DFT results

crystal  space group  system  method  remark  result
In₅Al₃Sb₈  No. 6  neutral antimony vacancy (VSb) (site 8 of 8), 32-atom simulation cell  DFT (PBEsol)  -  theoretical gap between filled and empty levels 0.000 eV
Hf₂Ta₅NbC₆  No. 8  two dopants in close proximity  r2SCAN+SOC  doubtful: it includes the strain energy of another functional's geometry  interaction energy of the pair (negative for attraction) 0.082 eV
(111) Cs₂PoAt₆ surface  No. 225  13.8 Å slab  hybrid DFT (HSE06)  -  theoretical band gap 1.86 eV
(110) ScAuAgGa surface  No. 216  4.6 Å slab  vdW-DF  -  density of states within about 0.2 eV of the Fermi level 0.517 states/eV per atom
MoVS₃Se  No. 1  substitutional niobium on the molybdenum site (Nb_Mo) (next to 4 S and 2 Se), substituted fraction x = 1/4  vdW-DF  -  density of states within about 0.4 eV of the Fermi level 0.602 states/eV per atom; spin polarisation near the Fermi level -4.47 %; net spin moment of the cell 1.629 μB; largest spin moment on one atom 0.510 μB
NbPd₂  No. 71  substitutional bismuth on the niobium site (BiNb), substituted fraction x = 1/9  r2SCAN+SOC  -  density of states within about 0.4 eV of the Fermi level 0.651 states/eV per atom
Ga5Al3As8  R3m  Pb substituting for Al (site 2 of 3), 1 in 9  DFT (PBEsol)  -  substitution energy 2.00 eV
tetragonal tungsten(VI) oxide  No. 130  substitutional bismuth on the tungsten site (BiW), substituted fraction x = 1/8  WC  doubtful: it includes the strain energy of another functional's geometry  substitution energy 8.09 eV
(100) Ge₄Si surface  No. 12  slab thickness 17.2 Å, H-passivated  rev-vdW-DF2  -  electron affinity 3.90 eV
(010) SrBiO₂Cl surface  No. 11  6.3 Å slab  DFT (r2SCAN)  -  surface energy 0.57 J/m²
AuTlBr4  C2/m  sheet, 4 layers  hybrid DFT (HSE06)  -  electron affinity 5.75 eV
Li₂CdSiS₄  No. 82  -  hybrid DFT (HSE06)  doubtful  hole mass (harmonic mean over directions) 1.446 m_e
W₂MnB₂  No. 127  substitutional iron on the manganese site (FeMn), substituted fraction x = 1/6  PBEsol+DMFT  not the ground state  largest lasting moment of a d shell in the paramagnet 1.886 μB; largest instantaneous moment of a d shell 2.506 μB
La₃Fe₂Sn₇  No. 10  substitutional calcium on the lanthanum site (CaLa) (next to 4 Fe and 10 Sn), substituted fraction x = 1/6  DFT (r2SCAN)  -  density of states within about 0.4 eV of the Fermi level 0.573 states/eV per atom; spin polarisation near the Fermi level -32.78 %; net spin moment of the cell 7.88 μB; largest spin moment on one atom 2.127 μB
SrLaNiO₄  No. 107  -  PBEsol+DMFT  -  largest lasting moment of a d shell in the paramagnet 0.599 μB; largest instantaneous moment of a d shell 1.365 μB
Sn4PtS10  C2/m  -  HSE06+D3(BJ)  doubtful: differences from other cells or methods may come from unequal k-meshes, smearings or other settings  theoretical band gap 2.17 eV